First-principles data

We ran r2SCAN+rVV10 on PdC (P1, #1) and found that its E_form is 0.07 eV atom⁻¹.